DFT results

monoclinic gallia, complex of iron incorporated on the gallium sublattice and magnesium incorporated on the gallium sublattice, charge -1, spin 5/2, on the Ga site with 6 O at a mean 2.00 Å and the Ga site with 6 O at a mean 2.00 Å, about C1 symmetry, nucleus: Ga with 4 O at 1.81 to 1.87 Å, 3.26 Å from the atom with the most spin / PBEsol on HSE06 geometries (remark: the isotropic part lacks core polarization) / isotropic ⁶⁹Ga hyperfine coupling a: 15.9 MHz / axial ⁶⁹Ga hyperfine coupling b (A∥ = a + 2b): 1.26 MHz
wurtzite GaN (P63mc), Mn on Ga's site next to Si on Ga's site, charge 0, spin 5/2, about Cs symmetry, nucleus: Ga with 4 N at 1.90 to 2.03 Å, 3.17 Å from the atom with the most spin, mean of 2 alike / DD-PBE0 on HSE06 geometries (remark: the isotropic part lacks core polarization) / isotropic ⁶⁹Ga hyperfine coupling a: 9.80 MHz / axial ⁶⁹Ga hyperfine coupling b (A∥ = a + 2b): 0.62 MHz
zinc blende gallium(III) arsenide, titanium interstitial, charge +1, spin 3/2, about Td symmetry, nucleus: Ga with 4 As at 2.45 to 2.46 Å, 8.39 Å from the atom with the most spin, mean of 24 alike / PBEsol on HSE06 geometries (remark: the isotropic part lacks core polarization) / isotropic ⁶⁹Ga hyperfine coupling a: 3.63 MHz / axial ⁶⁹Ga hyperfine coupling b (A∥ = a + 2b): 0.13 MHz